Computed values

WC predicts that Fe3Au (Pm-3m) has an elastic constant C12 of 175.5 GPa, an elastic constant C44 of 101.4 GPa, a max. atomic spin moment ms of 2.670 Bohr magnetons, a VRH Poisson's ratio of 0.369, a polycrystalline longitudinal sound velocity of 4.737 km s⁻¹ and a vt (polycrystal) of 2.157 km s⁻¹.